* (101̄0) face of α-quartz SiO₂ carrying 7.6 vicinal silanol groups per nm², etch step (*O)SiF3 + HF(g) → *OH + SiF4(g) (HF breaking the last Si-O back bond; once the site has reacted with 2 HF), simulation cell of 1.31 nm²: transition-state theory on HSE06-D3(BJ)//r2SCAN+rVV10 with a ωB97M-V cluster correction (remark: r2SCAN+rVV10 missed its lab check on barriers) log₁₀[r(1 Torr, 25 °C)/s⁻¹] for reaction from the gas phase (r per free site) -10.9, log₁₀[r(1 Torr, 250 °C)/s⁻¹] for reaction from the gas phase (r per free site) -5.4, log₁₀[r(1 Torr, 600 °C)/s⁻¹] for reaction from the gas phase (r per free site) -2.4, log10 of the rate constant in s⁻¹ for reaction from the adsorbed state at 25 °C -9.4, log10 of the rate constant in s⁻¹ for reaction from the adsorbed state at 250 °C -0.1, log10 of the rate constant in s⁻¹ for reaction from the adsorbed state at 600 °C 4.8